First-principles data

When Al4TeSe2S in P3m1 (+1.5% biaxial strain in the (0001) plane) is calculated with PBE+D2, the energy relative to the unstrained structure is 3.910 meV per atom and the average in-plane stress (σ_xx + σ_yy)/2 (tensile > 0) is 1.620 GPa.

We ran PBE+D3(BJ) on tetragonal Rb3Na2Br5 in I4/mmm and found that its volume is 36.0 Å3/atom.